Simulation summary

Calculations on a surface N atom (bonded to 2 Si, and to Hf of the adsorbate; 0.4 Å below the adsorbate-free surface's top heavy atom; one of 3 alike) beside the adsorbed product of the step HfCl3* → HfCl2* + Cl* (earlier: HfCl4 dissociates at its bond to Cl) on bare β-Si3N4(0001) (coverage 0.67 per nm²) with r²SCAN ΔSCF on r²SCAN+rVV10 geometries (remark: its lab check passed, but had no case like this; the surface is metastable, as it has a lower form; the product may have lower forms) yield a N 1s BE (vs. E$_{vac}$ of the adsorbate-free surface, one-point calibration to experiment) of 401.83 eV, a N 1s binding energy shift relative to the substrate peak of -0.80 eV, an initial-state N 1s chemical shift referenced to the substrate signal of -0.55 eV and a N 1s final-state shift vs. the substrate line of -0.25 eV.
With LC-ωPBE-D3(BJ)/SMD//B3LYP-D4 with no outer waters and a literature proton hydration energy, we obtain for the aqueous equilibrium [TeCl(OH)3(H2O)2] + Cl⁻ + H⁺ ⇌ [TeCl2(OH)2(H2O)] + 2 H2O (remark: not checked against measurements, and ωB97M-V/SMD's mean absolute error on binding constants is 8.1 log units) a log K at 25 °C of 8.2.
Calculations on hexagonal close-packed rhenium with r²SCAN + spin-orbit coupling + Boltzmann transport (remark: the phonons aren't converged; the lattice has imaginary phonons at 295 K in one or more functionals) yield an a-axis phonon-limited resistivity at 673 K of 42.1 μΩ cm, a phonon-limited electrical resistivity along c at 673 K of 33.8 μΩ cm and an average electrical resistivity over crystal directions at 673 K, phonon scattering only of 38.9 μΩ cm.
Calculations on a substitutional Ca impurity at the Zr site ($\mathrm{Ca_{Zr}}$) in monoclinic zirconia with r²SCAN with HSE06 band edges (remark: a further charge may be stable) yield a most positive stable charge state of 0.00 e and a minimum stable charge q$_{min}$ of -2 e.
Calculations on Sb on Al's site in α-Al2O3 (R-3c) (net spin 1 μB at charge -3 and 0 μB at charge -4, in a metastable form at charge -3) with HSE06 (remark: one charge is never the lowest (negative U); an unsure charge correction; such energies were too low in their lab check) yield a vertical optical ionization energy, electron to the conduction band, initial charge state -4 of 2.36 eV and a vertical transition energy for radiative hole capture, initial charge state -4 of 5.76 eV.
With rev-vdW-DF2//r²SCAN+rVV10, we obtain for the reaction C(CH3)3* → H* + CH2C(CH3)2(g) (β-hydride elimination; the group's β H atom goes to a surface Ge atom that is two bonds from its site) at the two atoms of one dimer (Ge-C(CH3)3 and Ge-H) on Ge(001) 2×1 surface without co-adsorbates (lateral cell area of 2.56 nm²) (remark: not checked against measurements) an E$_{act}$ of 1.79 eV and a backward barrier from the adsorbed products of 0.95 eV.
With LAK on r²SCAN geometries, we obtain for an O atom (neighbours Zn at 2.01 Å (which has 3 O), Ga at 2.03 Å (3 O), In at 2.16 Å (5 O), In at 2.40 Å (6 O); 2.63 Å from the defect) at an O vacancy holding one H (charge -1; as H on metal; the missing O was bonded to 2 Ga and 1 Zn; nearest metals Zn at 1.7 Å, Ga at 1.7 Å, Ga at 2.9 Å, Ga at 3.5 Å and In at 3.8 Å) in amorphous InGaZnO4 of low density (4.75 g/cm³) (remark: such values missed their lab check; a learned potential made the glass; metals trap two of the electrons, and in HSE06 such forms are almost never as stable as charge +1) a nuclear quadrupole coupling constant C_Q of ¹⁷O of 2.31 MHz and a quadrupolar asymmetry of 0.10.
With r²SCAN-D4//ωB97X-D3(BJ), we obtain for electron-impact ion-pair formation from gas-phase WH$_5$ giving WH$_4$⁺ and H⁻ (remark: not checked against measurements) a thermochemical threshold at 0 K of 10.66 eV.
Calculations on the gas-phase dissociative electron attachment e⁻ + SnF(dmamp) → Sn(dmamp)⁻ (rearranged) + F (dmamp: 1-dimethylamino-2-methyl-2-propoxo) with r²SCAN-D4//ωB97X-D3(BJ) (remark: not checked against measurements) yield a thermochemical threshold at 0 K of 4.94 eV.
Calculations on an O vacancy in amorphous In-Ga-Zn oxide (In:Ga:Zn = 1:4:1) (174-atom sample no. 1, Fermi level at the conduction band minimum, against ½O2) with HISS (remark: a learned potential made the glass; not checked against measurements; corrected for the glass's own relaxation; a lower path may be missing) yield an E$_f$ + E$_m$ (lowest formation energy, long-range migration barrier), q = +2 of 5.37 eV.
Calculations on HfO$_2$ (polar orthorhombic, No. 29) doped with Y and Nb on 12.5% and 12.5% of the cation sites respectively (zero stress, single Hf$_{24}$Y$_4$Nb$_4$O$_{64}$ SQS, homogeneous polarization switching via the tetragonal phase) with LDA (remark: the same calculation in r2SCAN+rVV10 missed its lab check; real films switch at far lower fields) yield a forward-switching intrinsic E$_c$, from the steepest gradient of the energy–polarization path of 11.9 MV/cm and an intrinsic coercive field from the maximum slope of the switching path, backward of 13.6 MV/cm.
With ωB97M-V//r²SCAN+rVV10, we obtain for the reaction O-Hf(NEt2)3* + H2O + H2O → O-Hf(NEt2)2(OH)* + HNEt2 + H2O (co-reactant's ligand exchange; following O-H* + Hf(NEt2)4 → O-Hf(NEt2)3* + HNEt2; the grafted Hf is bonded to one O and one OH of the surface) on SiO$_2$(101) surface (α-cristobalite) bearing 4.9 OH/nm² as single silanols (lateral cell area of 1.63 nm²) (remark: r2SCAN+rVV10 missed its lab check on barriers; a barrierless path may exist; a higher saddle may lie on the way; a lower path may exist) an E$_a$ from the adsorbed state of 0.56 eV and a TS energy vs. separated reactants of -0.47 eV.